First-principles data

Within rSCAN, Pd₃TeS₂ in #155 (remark: doubtful: it includes the strain energy of another functional's geometry) is found to have an energy of mixing ΔE_mix (reference states: PdTe and PdS, both in space group P63/mmc) of 41.34 meV/atom.

Within optB88-vdW, the neutral Nb vacancy in TiSi₂NbC₄ in #156 (32-atom cell) is found to have a density of states N(E) averaged over approximately EF ± 0.4 eV of 0.181 states/eV per atom.

The (100) surface of CeZn2Al2 in I4/mmm (6.2 Å film) was studied in r²SCAN (remark: doubtful: the cell isn't fully relaxed), where its work function Φ equals 4.0 eV.

Within HSE06, the (110) surface plane of Co-Pt-Cu-Al compound CoPtCuAl₅ in #99 (4.0 Å film) (remark: doubtful) is found to have a work function Φ of 4.4 eV.

Within GGA-PBEsol, the (100) surface plane of Ca-La-Ir compound Ca₂LaIr in #62 (7.5 Å film) is found to have an average nearest-neighbor distance of 2.878 angstrom, a film thickness t from the outermost nuclear positions of 5.761 angstrom and a closest atom–atom distance of 2.691 angstrom.

Within BEEF-vdW, the Ti-In compound Ti₅In in #189 is found to have a density of states N(E) averaged over approximately EF ± 0.2 eV of 0.961 states/eV per atom.

Substitutional S in rhombohedral graphite (C) in #166 (1 in 50) was studied in r2SCAN+rVV10, where its length of lattice vector a equals 2.467 angstrom, its lattice parameter c equals 10.27 angstrom and its avg. dopant–NN distance (3 neighbors) equals 1.717 angstrom.

Within GGA-PBEsol, the (010) surface plane of BiGaO₃ (bismuth gallium oxide) in #26 (17.6 Å film) is found to have a theoretical smallest direct gap of 1.915 eV.

Within MVS, the Ti-Mo compound TiMo₃ in #225 is found to have a density of states N(E) averaged over approximately EF ± 0.4 eV of 0.799 states/eV per atom.

Within TM, Zr incorporated on the Hf sublattice in Hf-Rh-Ni-Zn compound HfRhNiZn in #119 (1 in 8) (remark: doubtful: it includes the strain energy of another functional's geometry) is found to have an energy of substitution of 0.2 eV.

The (101̄0) surface plane of CsCaI₃ (cesium calcium iodide) in #167 (7.5 Å film) was studied in r²SCAN, where its conduction band minimum below the vacuum level equals 1.9 eV.

Within r²SCAN, MAX-phase V₂GaC is found to have a density of states N(E) averaged over approximately EF ± 0.2 eV of 0.568 states/eV per atom.